Computed values

With r²SCAN+rVV10, we obtain for the etch step *Hf + *OH + HI(g) → *Hf-I + H2O(g) (HI turning OH into H2O) on hydroxylated m-HfO₂(1̄11) with 2.3 terminal OH and 2.3 μ-OH per nm² (1.31 nm² cell) a length of the Hf–I bond formed in the reaction, in the product geometry of 2.92 angstrom.